First-principles data

When a wurtzite Zn0.67Mg0.33O(0001) film sandwiched between two Pd(111) electrodes under short-circuit boundary conditions (8-cation-layer monodomain film, zigzag-chain ordering of the minority cation, abrupt interfaces, face-centered cubic palladium strained to match) is calculated with r2SCAN+rVV10 (remark: not checked against measurements; sensitive to spin), the electric displacement at the centre of the film is 83.3 μC/cm².